{"formula": "In₃B₄P₆As", "sg": "R3m", "xc": "HSE06 hybrid DFT", "calculated smallest valence-to-conduction band gap at the same k-point [eV]": 0.459}
{"formula": "CdSe", "sg": "Cmc2₁", "xc": "evGW@r²SCAN", "calculated band gap [eV]": 1.6, "observed": "CdSe (hexagonal, P63mc): band gap 1.7 eV"}
{"formula": "MoPtAl₂", "sg": "P4/mmm", "xc": "AM05+SOC", "ΔH_f [eV/atom]": -0.5}
{"formula": "TiAu₂", "sg": "I4/mmm", "case": "+2.4% [100] uniaxial strain, lateral dimensions fixed", "xc": "MACE-MPA-0 (machine-learned potential)", "remark": "without LO-TO splitting", "highest phonon wavenumber at q = 0 (without LO–TO splitting) [cm-1]": 194}